Calculated properties

We ran DFT-r2SCAN on AcBC2N2 in P-1, no. 2 and found that its theoretical Eg (direct) is 0.90 eV. We ran DFT-HSE06 on BiF2OTl in Pnma, no. 62 and found that its theoretical Eg (direct) is 3.88 eV. We ran DFT-HSE06 on AuNaS2 in Pmmm, no. 47 and found that its theoretical Eg (direct) is 1.53 eV, its ρ is 5.07 g/cm³ and its signed distance to the hull of all other phases (positive above) is 95 meV atom⁻¹. We ran DFT-HSE06 on KZn2(BO3)Cl2 in R32 and found that its theoretical Eg (direct) is 5.93 eV, its ρ is 2.61 g/cm³ and its signed distance to the hull of all other phases (positive above) is -34 meV atom⁻¹. We ran DFT-HSE06 on Cl6LiTeTl in P312, no. 149 and found that its theoretical Eg (direct) is 3.35 eV. We ran DFT-r2SCAN on Rb2TiH6 in P-6m2 and found that its theoretical Eg (direct) is 3.10 eV. We ran DFT-HSE06 on KS2Sc in R-3m, no. 166 and found that its theoretical Eg (direct) is 3.72 eV, its ρ is 2.67 g/cm³ and its signed distance to the hull of all other phases (positive above) is -79 meV atom⁻¹. We ran r²SCAN+U on CoF7Li4 in F-43m, no. 216 and found that its theoretical Eg (direct) is 2.52 eV. We ran DFT-r2SCAN on AuF6Li in P6_3/m, no. 176 and found that its theoretical Eg (direct) is 2.54 eV. We ran r²SCAN+U on F5Mn2 in P-1, no. 2 and found that its theoretical Eg (direct) is 1.18 eV. When B2Cu2S3 in Cmcm, no. 63 is calculated with DFT-HSE06, the theoretical Eg (direct) is 1.94 eV. We ran DFT-PBE on HfLi2N2 in P-3m1, no. 164 and found that its theoretical Eg (direct) is 2.66 eV. We ran DFT-HSE06 on CsO2Y in P6_3/mmc, no. 194 and found that its theoretical Eg (direct) is 4.52 eV. When double perovskite Cl6Cs2LaNa is calculated with r²SCAN+rVV10, the theoretical Eg (direct) is 5.40 eV. We ran DFT-HSE06 on Cl2Pd in P4_2/m, no. 84 and found that its theoretical Eg (direct) is 2.38 eV. We ran DFT-r2SCAN on CsMnSSe in Immm, no. 71 and found that its theoretical Eg (direct) is 0.43 eV. When O6Ta2V in P4_2/mnm, no. 136 is calculated with r²SCAN+U, the theoretical Eg (direct) is 0.95 eV. We ran DFT-HSE06 on AsMgO6Sb in P312, no. 149 and found that its theoretical Eg (direct) is 4.71 eV. We ran DFT-HSE06 on LiLuO8W2 in I-4, no. 82 and found that its theoretical Eg (direct) is 5.20 eV. When F6PdRb2 in Fm-3m, no. 225 is calculated with DFT-HSE06, the theoretical Eg (direct) is 4.61 eV. We ran HSEsol on Rb2GeSe3 in C2/m and found that its theoretical Eg (direct) is 2.55 eV, its ρ is 3.92 g/cm³ and its signed distance to the hull of all other phases (positive above) is -21 meV atom⁻¹. When Ba3C2Te2 in P-3m1 is calculated with DFT-HSE06, the theoretical Eg (direct) is 2.81 eV. We ran DFT-HSE06 on K2BaO2 in Cc and found that its theoretical Eg (direct) is 3.16 eV, its ρ is 3.63 g/cm³ and its signed distance to the hull of all other phases (positive above) is 36 meV atom⁻¹. When AlO5SrTa in C2/c, no. 15 is calculated with DFT-HSE06, the theoretical Eg (direct) is 5.63 eV.